Computed values

1. amorphous InZnO_x (In/Zn = 1/2), Zn atom (with a share of the trapped electrons; neighbours O at 1.92, 1.98 and 2.10 Å; nearest metal Zn at 2.39 Å; 1.83 Å from the defect) at an O vacancy (charge 0; the missing O was bonded to 1 In and 3 Zn; nearest metals Zn at 1.7 Å, Zn at 1.8 Å, In at 2.2 Å, Zn at 2.7 Å and In at 3.0 Å): r2SCAN meta-GGA (remark: such values missed their lab check; a learned potential made the glass; it may ionize in a larger cell; includes a lasting rearrangement of the glass) C_Q(⁶⁷Zn) 21.2 MHz, electric-field-gradient (EFG) asymmetry η 0.61
2. amorphous InZnO_x (In/Zn = 1/3), Zn atom (bonded to 4 O; 3.74 Å from the defect) at an O vacancy with one H 3.0 Å away (charge -1; as H on metal; the missing O was bonded to 1 In and 3 Zn; the metals nearest to the vacant site are Zn at 1.4 Å, Zn at 1.5 Å, In at 2.1 Å, Zn at 2.5 Å and Zn at 3.2 Å): r2SCAN meta-GGA (remark: such values missed their lab check; a learned potential made the glass; it may ionize in a larger cell; metals trap two of the electrons, and in HSE06 such forms are almost never as stable as charge +1) C_Q(⁶⁷Zn) -19.2 MHz, electric-field-gradient (EFG) asymmetry η 0.69
3. amorphous In-Zn oxide (In:Zn = 1:5), Zn atom (bonded to 4 O; 3.83 Å from the defect) at interstitial H (charge +1; as a hydroxyl; nearest metals Zn at 2.3 Å, Zn at 2.4 Å, Zn at 2.5 Å, Zn at 2.6 Å and Zn at 3.1 Å): LAK on r2SCAN geometries (remark: such values missed their lab check; a learned potential made the glass) C_Q(⁶⁷Zn) 24.8 MHz
4. amorphous GaZnO_x (Ga/Zn = 1/1), Zn atom (neighbours O at 1.97, 2.00 and 2.00 Å; H at 1.57 Å; nearest metal Ga at 2.70 Å; 1.57 Å from the defect) at an O vacancy holding one H (charge -1; as H on metal; the missing O was bonded to 1 Ga and 3 Zn; nearest metals Zn at 1.7 Å, Ga at 1.7 Å, Zn at 1.8 Å, Zn at 2.1 Å and Zn at 3.7 Å): r2SCAN meta-GGA (remark: such values missed their lab check; a learned potential made the glass; it may ionize in a larger cell; metals trap two of the electrons) C_Q(⁶⁷Zn) 30.7 MHz, electric-field-gradient (EFG) asymmetry η 0.70